DFT results

With LDA on r2SCAN+rVV10 geometries, we obtain for (0001)-oriented wurtzite Al0.67Sc0.33N between short-circuited titanium-terminated TiN(111) electrodes (8 cation planes thick, ordered alloy with zigzag chains of the rarer cation, rock-salt TiN strained to fit the film, single domain, with Y in place of all the outermost cations at its top interface, polarized toward the top interface) (remark: not checked against measurements; the electrode is strained by up to 5.6%; an interface reacted) a shift of the top interface's electron barrier from the stoichiometric interface's of -0.67 eV. With r²SCAN, we obtain for the H_{i}-W_{Hf} complex in monoclinic HfO2 (M_tot = 1 μ_B at q = +2, M_tot = 2 μ_B at q = +1, metastable state at q = +1) (remark: the spin is unsure; the pair isn't bound at some charges; from an extrapolated curve; such barriers missed their lab check, and real ones can be far lower) a classical capture barrier from the configuration-coordinate curves (electron capture at charge +2) of 0.35 eV. With PBEsol, we obtain for perovskite BaZrO3 with 1 Y for Zr and 1 Ta for Zr in 8 formula units (lowest arrangement found, stress-free, space group P4/m, pseudocubic axes a ≤ b ≤ c) (remark: the same calculation in r2SCAN+rVV10 missed its lab check; its force constants are noisier than usual) a soft-mode frequency along a of 86 cm-1, a soft-mode frequency along b of 86 cm-1, a soft-mode frequency along c of 109 cm-1, a soft-mode share of the ionic permittivity along a of 0.43, a soft-mode share of the ionic permittivity along b of 0.43 and a soft-mode share of the ionic permittivity along c of 0.16. Calculations on the reaction NH3* → NH2* + H* on Ru(10-15) precovered with 0.6 p-cymene per nm² (1.69 nm² cell, cymene: p-cymene) with harmonic transition-state theory on optB88-vdW//rev-vdW-DF2 (remark: the same calculation in rev-vdW-DF2 missed its lab check on clean surfaces' barriers; the barrier may be too high, as the path starts above the reactants' lowest state; the search may have missed a lower arrangement of the layer; any barrier to entering the layer is left out) yield a log10 of the reaction probability per collision from the gas (300 °C, if the layer doesn't block it) of -0.1. Calculations on an N vacancy with added O near the interface of Al2O3 on GaN(0001) (4.1 Å into the GaN from interface 1, the Ga face, (0001), of GaN against Al2O3) with r²SCAN (remark: one site in one model; shallow levels aren't counted) yield a stable charge across the gap of GaN of 1 e. Calculations on the V_{Ti}-C_{i} complex in orthorhombic TiAl2 in Cmmm (cell chosen so that a < b) with r2SCAN + defect scattering theory (remark: not checked against measurements) yield a residual resistivity in the dilute limit (averaged over directions) of 50.5 μΩ cm per at.%, a residual resistivity in the dilute limit (along a) of 36.6 μΩ cm per at.%, a residual resistivity in the dilute limit (along b) of 54.6 μΩ cm per at.% and a residual resistivity in the dilute limit (along c) of 60.4 μΩ cm per at.%. With PBEsol ΔSCF on r2SCAN geometries, we obtain for the V_{N}-Be_{B} complex in zinc-blende BN (charge 0, atom: B with 3 N at 1.53 Å, 1.6 Å from the defect) (remark: such values missed their lab check, which had only other elements) a core-level B 1s binding-energy shift (relative to the perfect crystal) of -0.28 eV. Calculations on a Si vacancy near the interface of nitrided SiO2 on the polar faces of 4H-SiC (6.4 Å into the 4H-SiC from interface 2, the C face, (000-1), of 4H-SiC against nitrided SiO2, at a site bonded to 4 C) with HSE06 (remark: one site in one model; the defect moves or rebonds away from this site) yield a net spin moment (charge state +2) of 0.00 μB and a shortest distance across the vacancy, C-C (charge state +2) of 1.51 Å.